| Formula | Space group | Case | Functional | Computed band gap E$_{g}$ [eV] |
|---|---|---|---|---|
| Ta2PtAl3 | P63/mmc | - | revTPSS | 0.00 |
| ZnVO$_{3}$(100) surface | Pnma | 7.7 Å slab | DFT-PBEsol | 0.00 |